Crystal  Case  Theory  Remark  Result
β-Si₃N₄(0001) surface terminated with 6.0 NH₂ and 6.0 NH per nm²  band of the bend of SiH bonded to two Cl and N (mixed with the symmetric Si-N stretch of NH bonded to two Si; skeletal bend at SiH bonded to two Cl and N; the lower in wavenumber of 2 such; one mode per cell) at the reacting site after the step N-H* + SiHCl3 → N-SiHCl2* + HCl, 1.5 nm² cell  r²SCAN+rVV10  the product may have lower forms  share of the named motion in the band 48 %
Ge-doped SrHfO₃ perovskite (1 Ge replacing Hf per 8 f.u.)  stress-free, space group P-1  DFT-PBEsol  not checked against measurements; functionals give different space groups  lowest zone-center optical phonon (40-atom cell, no LO-TO splitting) 53 cm-1; highest zone-center optical phonon (40-atom cell, no LO-TO splitting) 829 cm-1